First-principles data

## Cs10Mo6N15 (space group R-3c)
r²SCAN results
formation enthalpy: -0.6 eV/atom

## HoMnAl (space group Imma)
r²SCAN results
formation enthalpy: -0.4 eV/atom

## TiTaSi4 (space group Amm2)
r²SCAN results
formation enthalpy: -0.4 eV/atom

## Mg5NbRh6 (space group Cmmm)
r²SCAN results
formation enthalpy: -0.6 eV/atom

## LaSiO (space group P4/nmm)
r²SCAN results
formation enthalpy: -2.0 eV/atom

## BaSrDy4O8 (space group Pmc21)
r²SCAN results
formation enthalpy: -3.6 eV/atom

## Bi4Te5Se (space group R-3m)
r2SCAN+rVV10 results
formation enthalpy: -0.3 eV/atom

## PbPdBr6 (space group C2/c)
r²SCAN results
formation enthalpy: -0.6 eV/atom

## Hg4TeS3 (space group R3m)
r2SCAN+rVV10 results
formation enthalpy: -0.2 eV/atom

## In2V2O7 (space group Fd-3m)
r2SCAN+U+rVV10 results
formation enthalpy: -2.2 eV/atom

## NiSnO3 (space group R-3)
r2SCAN+U results
formation enthalpy: -1.6 eV/atom

## Sc4GeTe3 (space group Cmmm)
r²SCAN results
formation enthalpy: -1.3 eV/atom